HgAlBSnO6 [R3] was studied in DFT (PBEsol), where its energy of formation equals -1.78 eV per atom.
Within PET-OMAD-S (machine-learned potential), SnTi2N [P63/mmc] is found to have an energy of formation of -1.26 eV per atom.